reaction Ir(MeCp)(cod)* → Ir(MeCp)* + cod* on Ir(111) precovered with 3.7 NH per nm², 1.61 nm² cell, cod: 1,5-cyclooctadiene by harmonic transition-state theory on optB88-vdW//rev-vdW-DF2 (remark: the same calculation in rev-vdW-DF2 missed its lab check on clean surfaces' barriers; the layer has a lower arrangement that the search missed; the layer rearranges into a higher form than its reference, and a lower one may exist; the search may have missed a lower arrangement of the layer; the path may rise further; only an estimate, as no saddle converged; may be too fast, as any rise to the separated fragments isn't counted) => log10(k_1/s⁻¹), forward step, T = 200 °C -12.5, log10(k_1/s⁻¹), forward step, T = 300 °C -7.9, log10(k_1/s⁻¹), forward step, T = 400 °C -4.6, log10(reaction probability per collision from the gas) at 300 °C, site blocking by the layer ignored -15.0
reaction ZrCpCl3* + SiCl3* → ZrCpCl2* + SiCl4* on Si-terminated ZrSi2(021) (axes c < a < b) by harmonic transition-state theory on r2SCAN+rVV10//rev-vdW-DF2 (remark: the same calculation in rev-vdW-DF2 missed its lab check on barriers; only an estimate, as no saddle converged; further bonds break past the saddle) => lg(k_f/s⁻¹) at 200 °C, site-normalised, unit coverages 4.4, lg(k_f/s⁻¹) at 300 °C, site-normalised, unit coverages 5.8, lg(k_f/s⁻¹) at 400 °C, site-normalised, unit coverages 6.8, base-10 logarithm of the per-site reverse rate constant in s⁻¹ at 300 °C and unit coverages 11.6
the reaction CH3N(C)CH(O)CHN(C)CH3* → CH3N(C)CHCHO* + CH3NC* on Co(0001) by harmonic transition-state theory on optB88-vdW//rev-vdW-DF2 (remark: the same calculation in rev-vdW-DF2 missed its lab check on barriers) => log10(k_1/s⁻¹), forward step, T = 200 °C 11.1, log10(k_1/s⁻¹), forward step, T = 300 °C 11.7, log10(k_1/s⁻¹), forward step, T = 400 °C 12.2, base-10 logarithm of the per-site reverse rate constant in s⁻¹ at 300 °C and unit coverages 4.4
the reaction N2H4* → NH2NH* + H* on Mo(110) precovered with 2.3 acac per nm², 1.75 nm² cell, acac: acetylacetonate by harmonic transition-state theory on r2SCAN+rVV10//rev-vdW-DF2 (remark: the same calculation in rev-vdW-DF2 missed its lab check on clean surfaces' barriers; the layer has a lower arrangement that the search missed) => log10(k_1/s⁻¹), forward step, T = 200 °C 4.3, log10(k_1/s⁻¹), forward step, T = 300 °C 5.9, log10(k_1/s⁻¹), forward step, T = 400 °C 7.0, base-10 logarithm of the per-site reverse rate constant in s⁻¹ at 300 °C and unit coverages -5.1
reaction Co(tmeda)Cl2* → CoCl2* + tmeda* on Co/Si-terminated CoSi(100) precovered with 14.1 Si per nm², 1.56 nm² cell, tmeda: tetramethylethylenediamine by harmonic transition-state theory on rev-vdW-DF2 (remark: this method missed its lab check on clean surfaces' barriers; the surface itself rearranges; an adsorbed state may be short-lived; a lower path, on which other bonds change too, may exist; only an estimate, as no saddle converged; may be too fast, as any rise to the separated fragments isn't counted; further bonds break past the saddle) => log10(k_1/s⁻¹), forward step, T = 200 °C 5.1, log10(k_1/s⁻¹), forward step, T = 300 °C 6.7, log10(k_1/s⁻¹), forward step, T = 400 °C 7.8
elementary step SiH₂Cl₂* → SiH₂Cl* + Cl* on δ-phase Ni₂Si(100) in the b < a < c axis setting (Ni termination) with Si pre-adsorbed at 13.4 per nm², slab area 1.05 × 10⁻¹⁴ cm² per cell by harmonic transition-state theory on rev-vdW-DF2 (remark: this method missed its lab check on clean surfaces' barriers; the surface itself rearranges) => log10(k_1/s⁻¹), forward step, T = 200 °C 7.9, log10(k_1/s⁻¹), forward step, T = 300 °C 8.7, log10(k_1/s⁻¹), forward step, T = 400 °C 9.2, base-10 logarithm of the per-site reverse rate constant in s⁻¹ at 300 °C and unit coverages -2.8, log₁₀ of the surface reaction probability per collision from the gas phase at 300 °C -3.6
reaction HI* → H* + I* on Ru(0001) precovered with 1.9 (MeCp) per nm², slab area 1.59 × 10⁻¹⁴ cm² per cell by harmonic transition-state theory on RPBE//rev-vdW-DF2 => log10(k_1/s⁻¹), forward step, T = 200 °C 10.4, log10(k_1/s⁻¹), forward step, T = 300 °C 10.8, log10(k_1/s⁻¹), forward step, T = 400 °C 11.1, base-10 logarithm of the per-site reverse rate constant in s⁻¹ at 300 °C and unit coverages -7.9
the reaction Rh(acac)(cod)* → Rh(cyclo[CCH2CH2CHCHCH2CH2CH])(acac)* + H* on Rh(211) precovered with 7.9 NH per nm², 1.78 nm² cell, acac: acetylacetonate, cod: 1,5-cyclooctadiene by harmonic transition-state theory on optB88-vdW//rev-vdW-DF2 (remark: the same calculation in rev-vdW-DF2 missed its lab check on clean surfaces' barriers; the surface itself rearranges; the layer rearranges into a higher form than its reference, and a lower one may exist; may be too fast, as any rise to the separated fragments isn't counted) => log10(k_1/s⁻¹), forward step, T = 200 °C -0.6, log10(k_1/s⁻¹), forward step, T = 300 °C 1.8, log10(k_1/s⁻¹), forward step, T = 400 °C 3.4
surface reaction NH* + O* → OH* + N* on the Al-terminated Ni₂Al₃(10-11) surface by harmonic transition-state theory on optB88-vdW//rev-vdW-DF2 (remark: the same calculation in rev-vdW-DF2 missed its lab check on barriers; a much lower path may exist) => lg(k_f/s⁻¹) at 200 °C, site-normalised, unit coverages -6.0, lg(k_f/s⁻¹) at 300 °C, site-normalised, unit coverages -2.7, lg(k_f/s⁻¹) at 400 °C, site-normalised, unit coverages -0.4, base-10 logarithm of the per-site reverse rate constant in s⁻¹ at 300 °C and unit coverages 0.0
the reaction CH2CCCCH* → CH2CCC* + CH* on Co/Si-terminated CoSi2(110) by harmonic transition-state theory on rev-vdW-DF2 (remark: this method missed its lab check on barriers; the surface itself rearranges) => log10(k_1/s⁻¹), forward step, T = 200 °C 0.3, log10(k_1/s⁻¹), forward step, T = 300 °C 2.6, log10(k_1/s⁻¹), forward step, T = 400 °C 4.3, base-10 logarithm of the per-site reverse rate constant in s⁻¹ at 300 °C and unit coverages 3.8
SiCl₄* → SiCl₃* + Cl* step on a NiSi(111) slab with Ni/Si termination and 1.3 iPr-amd per nm² already adsorbed, 1.54 nm² cell, iPr-amd: N,N'-diisopropylacetamidinate by harmonic transition-state theory on optB88-vdW//rev-vdW-DF2 (remark: the same calculation in rev-vdW-DF2 missed its lab check on clean surfaces' barriers; DFT didn't follow the whole path; may be too fast, as any rise to the separated fragments isn't counted) => log10(k_1/s⁻¹), forward step, T = 200 °C 6.8, log10(k_1/s⁻¹), forward step, T = 300 °C 7.7, log10(k_1/s⁻¹), forward step, T = 400 °C 8.3, log10(reaction probability per collision from the gas) at 300 °C, site blocking by the layer ignored -2.7
dissociation of adsorbed Ta(CH₃O)₄(NH₃) to adsorbed Ta(CH₃O)₃(NH₃) and CH₃O on N-terminated ε-TaN(10-11) by harmonic transition-state theory on r2SCAN+rVV10//rev-vdW-DF2 (remark: the same calculation in rev-vdW-DF2 missed its lab check on barriers; the barrier may be too low, as DFT didn't follow the whole path) => log10(k_1/s⁻¹), forward step, T = 200 °C 9.2, log10(k_1/s⁻¹), forward step, T = 300 °C 9.9, log10(k_1/s⁻¹), forward step, T = 400 °C 10.4, base-10 logarithm of the per-site reverse rate constant in s⁻¹ at 300 °C and unit coverages 4.9
Al(C₂H₅)F* → AlF* + C₂H₅* on Al-terminated NiAl(100) by harmonic transition-state theory on RPBE//rev-vdW-DF2 => log10(k_1/s⁻¹), forward step, T = 200 °C 6.1, log10(k_1/s⁻¹), forward step, T = 300 °C 7.2, log10(k_1/s⁻¹), forward step, T = 400 °C 8.0, base-10 logarithm of the per-site reverse rate constant in s⁻¹ at 300 °C and unit coverages 3.7
fluorine loss from adsorbed MoF₅ (MoF₅* → MoF₄* + F*) on the Mo/Si-terminated (110) slab of tetragonal MoSi₂ by harmonic transition-state theory on RPBE//rev-vdW-DF2 (remark: it probably has a faster way to split) => log10(k_1/s⁻¹), forward step, T = 200 °C 9.6, log10(k_1/s⁻¹), forward step, T = 300 °C 10.3, log10(k_1/s⁻¹), forward step, T = 400 °C 10.8, base-10 logarithm of the per-site reverse rate constant in s⁻¹ at 300 °C and unit coverages 4.1, log₁₀ of the surface reaction probability per collision from the gas phase at 300 °C 0.0
AlH(CH₃)₂* dissociation to AlH(CH₃)* and CH₃* on Al–Rh-terminated RhAl(110) with an adlayer of 15.8 Al atoms nm⁻², slab area 1.01 × 10⁻¹⁴ cm² per cell by harmonic transition-state theory on rev-vdW-DF2 (remark: this method missed its lab check on clean surfaces' barriers; the surface itself rearranges) => log10(k_1/s⁻¹), forward step, T = 200 °C 12.3, log10(k_1/s⁻¹), forward step, T = 300 °C 12.4, log10(k_1/s⁻¹), forward step, T = 400 °C 12.4, log₁₀ of the surface reaction probability per collision from the gas phase at 300 °C 0.0
reaction ZrCp2Cl2* + AlI2* → ZrCp2Cl* + AlClI2* on Al-terminated D023-ZrAl3(110) by harmonic transition-state theory on r2SCAN+rVV10//rev-vdW-DF2 (remark: the same calculation in rev-vdW-DF2 missed its lab check on barriers; a lower minimum lies just before the saddle) => lg(k_f/s⁻¹) at 200 °C, site-normalised, unit coverages 12.8, lg(k_f/s⁻¹) at 300 °C, site-normalised, unit coverages 12.7, lg(k_f/s⁻¹) at 400 °C, site-normalised, unit coverages 12.5
AlH(CH₃)₂I* → Al(CH₃)₂I* + H* step on a θ-CuAl₂(101) slab with mixed Al/Cu termination by harmonic transition-state theory on rev-vdW-DF2 (remark: this method missed its lab check on barriers; a bond is so stretched that an adsorbate may be little more than its pieces; the barrier may be far too high, as the path may not begin at the reactant's lowest pose; the path may not begin at the reactant's pose; no saddle was found on the path) => log10(k_1/s⁻¹), forward step, T = 200 °C 9.6, log10(k_1/s⁻¹), forward step, T = 300 °C 10.3, log10(k_1/s⁻¹), forward step, T = 400 °C 10.9
reaction vtms* → Si(CH3)2(CHCH2)* + CH3* on Al/Cu-terminated η2-CuAl(001) (axes b < c < a), vtms: vinyltrimethylsilane, SiC5H12 by harmonic transition-state theory on rev-vdW-DF2 (remark: this method missed its lab check on barriers) => log10(k_1/s⁻¹), forward step, T = 200 °C -3.9, log10(k_1/s⁻¹), forward step, T = 300 °C -1.0, log10(k_1/s⁻¹), forward step, T = 400 °C 1.0, base-10 logarithm of the per-site reverse rate constant in s⁻¹ at 300 °C and unit coverages -2.7, log₁₀ of the surface reaction probability per collision from the gas phase at 300 °C -4.7
loss of one Cl atom from adsorbed RuCl(CO)₃ to the Al/Ru-terminated RuAl(110) surface, leaving Ru(CO)₃* and Cl* by harmonic transition-state theory on r2SCAN+rVV10//rev-vdW-DF2 (remark: the same calculation in rev-vdW-DF2 missed its lab check on barriers; the slab's lower magnetic state isn't used) => log10(k_1/s⁻¹), forward step, T = 200 °C 7.1, log10(k_1/s⁻¹), forward step, T = 300 °C 8.3, log10(k_1/s⁻¹), forward step, T = 400 °C 9.1, base-10 logarithm of the per-site reverse rate constant in s⁻¹ at 300 °C and unit coverages 9.3
the reaction Ta(CH3)3Cl2* → Ta(CH2)(CH3)2Cl2* + H* on Si-terminated TaSi2(10-12) precovered with 6.5 I per nm², 1.53 nm² cell by harmonic transition-state theory on optB88-vdW//rev-vdW-DF2 (remark: the same calculation in rev-vdW-DF2 missed its lab check on clean surfaces' barriers; the surface itself rearranges; an adsorbed state may be short-lived; the layer rearranges into a higher form than its reference, and a lower one may exist; the search may have missed a lower arrangement of the layer; may be too fast, as any rise to the separated fragments isn't counted) => log10(k_1/s⁻¹), forward step, T = 200 °C -14.2, log10(k_1/s⁻¹), forward step, T = 300 °C -9.9, log10(k_1/s⁻¹), forward step, T = 400 °C -6.9
loss of one H atom from adsorbed SiHI₃ to the surface, forming SiI₃* and H*, on Si-terminated Mo₅Si₃(110) by harmonic transition-state theory on RPBE//rev-vdW-DF2 (remark: it probably has a faster way to split; DFT didn't follow the whole path; the reactant is unbound in this method, so this means little) => log10(k_1/s⁻¹), forward step, T = 200 °C 8.2, log10(k_1/s⁻¹), forward step, T = 300 °C 9.0, log10(k_1/s⁻¹), forward step, T = 400 °C 9.5
splitting of surface-bound CH₃F into surface-bound CH₃ and one fluorine adatom on the silicon/titanium-terminated (131) face of C54 TiSi₂ (a-axis shortest, c-axis longest) by harmonic transition-state theory on rev-vdW-DF2 (remark: this method missed its lab check on barriers; a structure isn't fully relaxed) => log10(k_1/s⁻¹), forward step, T = 200 °C 9.4, log10(k_1/s⁻¹), forward step, T = 300 °C 10.2, log10(k_1/s⁻¹), forward step, T = 400 °C 10.8, base-10 logarithm of the per-site reverse rate constant in s⁻¹ at 300 °C and unit coverages -8.8, log₁₀ of the surface reaction probability per collision from the gas phase at 300 °C 0.0
elementary step SiBr₂I₂* → SiBr₂I* + I* on the Si-terminated (210) surface of TiSi (cell with b < c < a) by harmonic transition-state theory on r2SCAN+rVV10//rev-vdW-DF2 (remark: the same calculation in rev-vdW-DF2 missed its lab check on barriers; an adsorbate has partly split; it probably has a faster way to split; no saddle, as the path falls straight to the products; further bonds break past the saddle) => log10(k_1/s⁻¹), forward step, T = 200 °C 11.2, log10(k_1/s⁻¹), forward step, T = 300 °C 11.4, log10(k_1/s⁻¹), forward step, T = 400 °C 11.5
the reaction TiCl4* → TiCl3* + Cl* on Al-terminated Al3Ti(110) precovered with 3.6 CH3CH(CH2)CH3 per nm², 1.4 nm² cell by harmonic transition-state theory on r2SCAN+rVV10//rev-vdW-DF2 (remark: the same calculation in rev-vdW-DF2 missed its lab check on clean surfaces' barriers; the layer rearranges into a higher form than its reference, and a lower one may exist; getting through the layer probably has a higher barrier; may be too fast, as any rise to the separated fragments isn't counted) => log10(k_1/s⁻¹), forward step, T = 200 °C 2.8, log10(k_1/s⁻¹), forward step, T = 300 °C 4.0, log10(k_1/s⁻¹), forward step, T = 400 °C 5.0, log10(reaction probability per collision from the gas) at 300 °C, site blocking by the layer ignored -6.8
surface reaction HfI₄(ads) + H(ads) → HfI₃(ads) + HI(ads) on Hf/N-terminated HfN(100) by harmonic transition-state theory on rev-vdW-DF2 (remark: this method missed its lab check on barriers; freeing the products takes more than this barrier; a reactant or product has no intact minimum) => lg(k_f/s⁻¹) at 200 °C, site-normalised, unit coverages -14.4, lg(k_f/s⁻¹) at 300 °C, site-normalised, unit coverages -9.5, lg(k_f/s⁻¹) at 400 °C, site-normalised, unit coverages -6.1